When KNaPd4O6 (R3m) is calculated with DFT-PBEsol (remark: doubtful: it includes the strain energy of another functional's geometry), the ΔH_mix relative to KPd2O3 (R-3m) and NaPd2O3 (R-3m) is 10.03 meV/atom.